Simulation summary

When cubic Cd6HfO8 (cadmium hafnium oxide) (Fm-3m, cubic) is calculated with r2SCAN+D3(BJ), the formation energy is -1.72 eV/atom.
We ran PBEsol on LaPdAs (I41md) and found that its formation energy is -1.22 eV/atom.
When GaAl3BSb5 (R3m) is calculated with LDA (remark: doubtful: it includes the strain energy of another functional's geometry), the formation energy is 0.04 eV/atom.
We ran r2SCAN on hexagonal Ca4Nb2S9 (calcium niobium sulfide) (P63/m, hexagonal) and found that its formation energy is -1.72 eV/atom.
We ran r2SCAN on CaF2 (Fm-3m) (started as fluorite) and found that its formation energy is -4.26 eV/atom. Measurements on it find a formation enthalpy of -1219.6 kJ/mol (fluorite, 298.15 K).
When monoclinic YScAlN3 (yttrium scandium aluminum nitride) (C2/m, monoclinic) is calculated with LDA (remark: doubtful: it includes the strain energy of another functional's geometry), the formation energy is -2.07 eV/atom.
We ran LAK on Sc2Co3Pt (R-3m) (remark: doubtful: it includes the strain energy of another functional's geometry) and found that its formation energy is -0.56 eV/atom.
When tetragonal CaGeP2 (I-42d, tetragonal) is calculated with LDA (remark: doubtful: it includes the strain energy of another functional's geometry), the formation energy is -0.54 eV/atom.
We ran PBEsol on Ag2Au3Zn (P4/mmm) and found that its formation energy is -0.12 eV/atom.
We ran PBEsol on hexagonal Mg4Rh2SnGe (magnesium rhodium tin germanide) (P-6m2, hexagonal) and found that its formation energy is -0.46 eV/atom.
When tetragonal intermetallic Hf2VAu (P4/mmm, tetragonal) is calculated with WC, the formation energy is -0.25 eV/atom.
We ran PBEsol on triclinic Ge3PO4F3 (P1, triclinic) and found that its formation energy is -1.91 eV/atom.
When SrIr2B2 (Fddd) is calculated with MACE-MPA-0 (machine-learned potential), the formation energy is -0.62 eV/atom.
We ran r2SCAN+SOC on InGaPSb (R3m) (remark: doubtful: it includes the strain energy of another functional's geometry) and found that its formation energy is -0.23 eV/atom.
When orthorhombic intermetallic SrAuZn2Ga (Imm2, orthorhombic) is calculated with PBEsol+D3(BJ), the formation energy is -0.41 eV/atom.
We ran PET-MAD-S 1.6 (machine-learned potential) on cubic intermetallic MgPtSn (F-43m, cubic) and found that its formation energy is -0.73 eV/atom.
We ran mBEEF on Au6MgAl (Fm-3m) and found that its formation energy is -0.40 eV/atom.
We ran optB88-vdW on orthorhombic In2Al2N3As (Pmm2, orthorhombic) and found that its formation energy is -0.60 eV/atom.
When Na2In2OSe3 (C2) is calculated with MACE-MPA-0+D3(BJ) (machine-learned potential), the formation energy is -1.03 eV/atom.
When BeCd2Zn5Se8 (R3m) is calculated with r2SCAN, the formation energy is -0.79 eV/atom.
When Pb2Sn2CdTe5 (P3m1) is calculated with r2SCAN, the formation energy is -0.41 eV/atom.
When Ga3In2N4Sb (Cm) is calculated with r2SCAN, the formation energy is -0.11 eV/atom.
We ran LDA on WMo5Pt2 (P-4m2) (remark: doubtful: it includes the strain energy of another functional's geometry) and found that its formation energy is -0.10 eV/atom.
When MgHfZn4 (P6/mmm) is calculated with rev-vdW-DF2 (remark: doubtful: it includes the strain energy of another functional's geometry), the formation energy is -0.20 eV/atom.